Calculated properties

| crystal | symmetry | system | measured | method | remark | electron effective mass [electron masses] |
|---|---|---|---|---|---|---|
| Bi3ScS3Te3 | Pm | - | - | rev-vdW-DF2 | doubtful | 0.33 |
| Cd₂ZnHgTe₄ | Pmm2 | - | - | LDA | doubtful: the gap is so narrow that the bands may be inverted | 0.02 |
| C₄H₈N₂O₂Se | P-1 | uniaxially strained by +3% along [010], zero transverse strain | - | rVV10 | doubtful | 3.60 |
| fcc Ar | - | -0.8% biaxial strain parallel to (111) | unstrained Ar (solid, Fm-3m): electron mass 0.5 m_e (from Wannier series of Xe impurity, impurity exciton spectra) | r2SCAN+D3(BJ) | - | 0.56 |
| C₆H₈B₂O₄ | P-1 | +1.2% biaxial strain parallel to (010) | - | mTASK | - | 2.00 |
| Sc₂Hg₃Sb₄ | P-43m | - | - | revTPSS | - | 0.40 |
| Ga₄Al₂N₅P | Cm | - | - | mTASK | - | 0.21 |
| K₃Tl₂AuO₂Te | P-4m2 | - | - | TM | - | 0.78 |